cubic NaSrNbBiO6 (space group F-43m, #216) was studied in revPBE (remark: doubtful: it includes the strain energy of another functional's geometry), where its heat of formation equals -1.93 eV/atom.
monoclinic GaAl5P3Sb3 (space group Cm, #8) was studied in DFT-LDA, where its heat of formation equals -0.26 eV/atom.
Within SevenNet-0 (machine-learned potential), cubic IrAg3N (space group Pm-3m, #221) is found to have a heat of formation of 1.12 eV/atom.
monoclinic Zr3TiO6Se2 (space group Pm, #6) was studied in SCAN (remark: doubtful: it includes the strain energy of another functional's geometry), where its heat of formation equals -3.01 eV/atom.
Within r2SCAN meta-GGA, orthorhombic Ca2AgSn (space group Amm2, #38) (remark: doubtful: it includes the strain energy of another functional's geometry) is found to have a heat of formation of -0.50 eV/atom.
Within PBE+D3(BJ), trigonal Al3B5Sb8 (space group P3m1, #156) is found to have a heat of formation of 0.44 eV/atom.
Within GGA-PBEsol, orthorhombic NbTaO4 (space group Pmn21, #31) is found to have a heat of formation of -2.65 eV/atom.
Within rev-vdW-DF2, trigonal WReSeTe3 (space group P3m1, #156) is found to have a heat of formation of 0.02 eV/atom.